Calculated properties

1. ordered Ga₀.₇₅Al₀.₂₅P (space group P4̄m2, tetragonal): PBE calculated lowest direct band-gap energy E_dir 1.693 eV
2. Al3NP2 (space group P3m1), on the lattice of Ga3NP2: HSE06 calculated lowest direct band-gap energy E_dir 0.904 eV
3. ordered Ge₀.₅Si₀.₅C (space group P4̄m2, tetragonal), biaxially strained by +2% in the (100) plane, cell otherwise fixed: PBEsol calculated lowest direct band-gap energy E_dir 1.655 eV
4. NaNCO (space group R3m, rhombohedral), biaxially strained by +1.5% in the (0001) plane, cell otherwise fixed: LDA calculated lowest direct band-gap energy E_dir 4.445 eV